Simulation summary

Calculations on an O atom (bonded to 2 In and 2 Zn; 3.15 Å from the defect) (the lower in coupling of 2 such) at an O vacancy holding one H (charge -1; as H on metal; the missing O was bonded to 2 In and 1 Zn; nearest metals Zn at 1.9 Å, In at 2.1 Å, In at 2.2 Å, Zn at 2.6 Å and Zn at 2.9 Å) in amorphous In-Zn oxide (In:Zn = 1:3) with LAK on r²SCAN geometries (remark: such values missed their lab check; a learned potential made the glass; it may ionize in a larger cell; metals trap two of the electrons, and in HSE06 such forms are almost never as stable as charge +1) yield a ¹⁷O QCC (C_Q) of 1.79 MHz.
With rev-vdW-DF2, we obtain for Mo(NH3)P(PF3)2 adsorbed on Mo/N-terminated β-Mo2N(001) a Mo–N bond distance in the adsorbate of 2.28 Å.